Formula & Symmetry & System & Method & Remark & Surface energy [J/m2] \\
\hline
IrCo & C2/m & (001) surface, 12.9 Å film & RPBE & doubtful: it includes the strain energy of another functional's geometry & 2.91 \\
NiCoGe$_2$Si$_2$ (11-20) surface & R3m & 5.8 Å film & r2SCAN & doubtful: it includes the strain energy of another functional's geometry & 1.39 \\
SnGeSSe & R3m & (11-20) surface, 6.0 Å film & PBEsol & - & 0.42 \\
ordered Cd$_{0.5}$Hg$_{0.5}$Se$_{0.5}$Te$_{0.5}$ (11-20) surface & R3m & 8.9 Å film & PBEsol & - & 0.20 \\